Formula  System  Theory  Remark  Result
InGaZnO4:Te (R3m, 11.1% substitution on the Ga site, [Te] = 1.4×10²¹ cm⁻³)  crystal with Ga and Zn in separate layers, periodic array of neutral dopants, at the undoped r2SCAN lattice, site symmetry m, no spin-orbit coupling  LAK on r2SCAN geometries  not checked against measurements; another form is close in energy, and other methods may prefer it  theoretical mean energy of the second-lowest majority-spin impurity band in the gap (above the valence band edge) 1.54 eV; theoretical bottom of the second-lowest majority-spin impurity band in the gap (above the valence band edge) 1.49 eV; theoretical top of the second-lowest majority-spin impurity band in the gap (above the valence band edge) 1.58 eV; filling of the second-lowest majority-spin impurity band in the gap 100 %; share on Te of the second-lowest majority-spin impurity band in the gap 50 %; share on Te's neighbors of the second-lowest majority-spin impurity band in the gap 32 %
MgZnO2 (Pmc2₁) with 12.5% Sb substitution for Zn (2.6×10²¹ cm⁻³)  ordered alloy, periodic array of neutral dopants, at the undoped r2SCAN lattice, site symmetry m, no spin-orbit coupling  DFT (r2SCAN)  not checked against measurements; the host is distorted throughout the cell; another form is close in energy, and other methods may prefer it  theoretical mean energy of the second-lowest majority-spin impurity band in the gap (above the valence band edge) 3.03 eV; theoretical bottom of the second-lowest majority-spin impurity band in the gap (above the valence band edge) 2.78 eV; theoretical top of the second-lowest majority-spin impurity band in the gap (above the valence band edge) 3.19 eV; filling of the second-lowest majority-spin impurity band in the gap 100 %; share on Sb of the second-lowest majority-spin impurity band in the gap 50 %; share on Sb's neighbors of the second-lowest majority-spin impurity band in the gap 30 %